DFT results

Calculations on the H₃PO₄-induced splitting of the Si–N bond in a water-solvated silicon nitride cluster (SiF₃-NHSiF₃) (3 additional explicit water molecules, 1 M etchant, associative mechanism) with PBE0-D3(BJ)/SMD//B3LYP-D4 (remark: this method missed its lab check) yield a Gibbs free energy of the reactant complex relative to the separated reactants at 25 °C of 27.4 kJ/mol, a Gibbs energy change at 25 °C on going from the separated reactants to transition state 1 (Si-O formation accompanied by 2 H transfers) of 31.4 kJ/mol, a relative free energy ΔG of the adduct IM1 at 25 °C (separated reactants taken as zero) of -17.5 kJ/mol, a ΔG of TS2 vs. separated reactants (Si–O formation, 25 °C) of 22.5 kJ/mol, a relative free energy at 25 °C of the adduct formed as the second intermediate, with the sum of the isolated reactants set to zero of 14.7 kJ/mol and a Gibbs free energy of TS3 (H transfer) relative to the separated reactants at 25 °C of 27.7 kJ/mol. Calculations on a near-interface Si vacancy, SiO₂ on relaxed (001) Si₀.₂₅Ge₀.₇₅ (2.4 Å inside Si₀.₂₅Ge₀.₇₅ measured from interface 1, 2 Ge + 2 Si first neighbours, Fermi energy at the top of the Si₀.₂₅Ge₀.₇₅ valence band, μ_Si referenced to Si) with HISS (remark: one site in one model; not checked against measurements) yield a formation energy for a defect charge of 0 of 3.54 eV. Calculations on the reaction GeH4(g) → GeH3* + H* (dissociative adsorption) at two neighbouring top atoms (bare C and bare C) on otherwise hydrogen-covered 4H-SiC(0001̄) (periodic surface cell, 0.98 nm²) with r2SCAN+rVV10 (remark: not checked against measurements) yield an adsorption energy prior to reaction, negative for binding of -0.26 eV and an energy of reaction, from isolated reactants to product of -4.09 eV. With DD-PBE0, we obtain for H_i in a-In-Sn-Zn-O (In:Sn:Zn = 1:1:1) (sample #6, 150 atoms) (remark: a learned potential made the glass; the activation energy is too high, to judge by measurements on In-Ga-Zn oxides) a minimax barrier for long-range diffusion starting at the lowest-energy site, charge state +1 of 1.49 eV. With r2SCAN+rVV10//rev-vdW-DF2, we obtain for the reaction Si2Cl6* → 2 SiCl3* on Si-terminated tetragonal MoSi2(112) precovered with 3.0 (Cp) per nm² (cell cross-section 1.65 nm^2) (remark: the same calculation in rev-vdW-DF2 missed its lab check on clean surfaces' barriers; the surface itself rearranges; the layer rearranges into a higher form than its reference, and a lower one may exist; the search may have missed a lower arrangement of the layer; the clean surface's value is doubtful; DFT didn't follow the whole path; the clean surface's cell may differ in width; further bonds break past the saddle) a coverage-induced shift of the transition-state energy from its clean-surface value, both relative to the gas phase of 1.66 eV. With HSE06 on r2SCAN geometries, we obtain for an O atom (bonded to 3 In and 1 Ga at 1.98 to 2.26 Å) in a-InGaO (In:Ga = 3:1) (quenched sample no. 6, free of defects) (remark: such values missed their lab check; a learned potential made the glass) a ¹⁷O C_Q of -2.55 MHz. Calculations on a surface Si atom (bonded to H, O and 2 Si; 1.4 Å below the adsorbate-free surface's top heavy atom; one of 2 alike) beside reacted GeCl4 (split into Cl3Ge (on Si) and Cl (on Si)) on silicon (100) surface (2×1) whose dimers each carry one hydrogen atom and one OH group, with all the groups on the same side of the row (adsorbate coverage of 0.85 per nm²) with r2SCAN ΔSCF on r2SCAN+rVV10 geometries (remark: its lab check passed, but had no case like this; the surface is metastable, as it has a lower form; includes a rearrangement of the slab; other products may be lower) yield a binding energy Eb of the silicon 2p3/2 level with respect to the vacuum level of the surface without adsorbates (calibrated to one measured line) of 104.74 eV, a ΔEB(Si 2p3/2) relative to the substrate line of 1.17 eV, an initial-state contribution to the Si 2p3/2 core-level shift relative to the substrate peak of 0.50 eV and a final-state relaxation term in BE(Si 2p3/2) − BE(substrate Si 2p3/2) of 0.67 eV. With HSE06 on r2SCAN+rVV10 geometries, we obtain for the tetragonal (P42/nmc) phase of Hf₀.₅Zr₀.₅O₂ doped with La on 12.5% of cation sites, with 3.12% of the O sites vacant for charge compensation (εxx = εyy = 0% referred to the polar phase's (001) plane, this phase's own lowest-energy orientation, one SQS realization, Hf₁₄Zr₁₄La₄O₆₂) (remark: not checked against measurements; the tetragonal cell is distorted, and is tetragonal only on average) a computed band-gap energy (counting any defect levels) of 5.45 eV. Calculations on one impact of a neutral 50 eV Ne atom on HfO₂(1̄11) (monoclinic, fluorinated, 18.3 F/nm²) (incidence normal to the surface, impact site 0.1 Å from the uppermost Hf atom, passing 0.54 Å from F sitting 1.8 Å above the top and 0.10 Å from Hf sitting at the top, target at 0 K, taken at the strongest force on the projectile) with HSE06 on r2SCAN geometries (remark: not checked against measurements; one trajectory, not a mean) yield a PE vs. resting slab + distant projectile of 19.74 eV. Calculations on an O atom (bonded to 2 Ga and 1 Zn; 3.53 Å from the defect) at an O vacancy holding two H (charge +2; as one H on metal and a hydroxyl; the missing O was bonded to 3 Ga and 1 Zn; nearest metals Ga at 1.8 Å, Ga at 2.0 Å, Ga at 2.4 Å, Zn at 2.7 Å and Ga at 3.5 Å) in amorphous InGaZnO_x (In/Ga/Zn molar ratio 1/4/1) with r2SCAN (remark: not checked against measurements; a learned potential made the glass; without the cell's charged background, about 0.2 eV higher per unit of positive charge; with the core hole its sign may differ) yield a ΔEB(O 1s, initial state) with respect to the pristine-film O average of 0.03 eV and an initial-state oxygen 1s core-electron binding energy minus that of the same atom without the defect of 0.08 eV. With RPBE on rescaled rev-vdW-DF2 geometries, we obtain for interstitial N in the subsurface of ferromagnetic Co(0001) (least strongly bound atom of the N adlayer (4.2 nm⁻², 2 per cell), lowest-energy site at a depth of 2.15 to 4.3 Å, other adatoms remaining on the surface) (remark: the same calculation in rev-vdW-DF2 missed its lab check on pure metals) an energy difference ΔE with respect to N at the surface adsorption site of 0.99 eV. Calculations on an O atom (of a hydroxyl; neighbours In at 2.19 Å (which has 6 O), In at 2.39 Å (6 O), In at 2.42 Å (6 O); H at 0.972 Å; 0.97 Å from the defect) at interstitial H (charge -1; as a hydroxyl; nearest metals In at 2.5 Å, In at 2.6 Å, In at 2.7 Å, In at 2.7 Å and In at 3.0 Å) in amorphous In-Ga-Zn oxide (In:Ga:Zn = 10:1:1) with r2SCAN (remark: not checked against measurements; a learned potential made the glass; it may ionize in a larger cell; metals trap two of the electrons, and in HSE06 such forms are almost never as stable as charge +1; includes a lasting rearrangement of the glass; without the cell's charged background, about 0.2 eV higher per unit of positive charge; with the core hole its sign may differ) yield a ΔEB(O 1s, initial state) with respect to the pristine-film O average of 0.56 eV and an initial-state oxygen 1s core-electron binding energy minus that of the same atom without the defect of 0.41 eV.